Computed values

DFT (r2SCAN) gives the Cu-Zn-Ga compound Cu₂ZnGa (Fm3̄m) a shear modulus of 40.0 GPa, a modulus of elasticity of 109 GPa, a Poisson coefficient of 0.36, a density of 8.55 g cm⁻³, a B of 133 GPa and an A^U of 10.
DFT (r2SCAN) gives HfNb3C4 (Pm-3m) a shear modulus of 211 GPa, a modulus of elasticity of 512 GPa, a Poisson coefficient of 0.21, a density of 9.10 g cm⁻³, a B of 295 GPa and an A^U of 0.14.
DFT (r2SCAN) predicts that lanthanum palladium silver silicide (La₂Pd₃AgSi₄) (P4̄m2) has a shear modulus of 57.2 GPa, a modulus of elasticity of 149 GPa, a Poisson coefficient of 0.30, a density of 7.26 g cm⁻³, a B of 122 GPa and an A^U of 0.36.
r2SCAN+rVV10 gives C₉H₁₀O₄ (P1) a shear modulus of 7.3 GPa, a modulus of elasticity of 19.4 GPa, a Poisson coefficient of 0.33, a density of 1.54 g cm⁻³, a B of 15.0 GPa and an A^U of 11.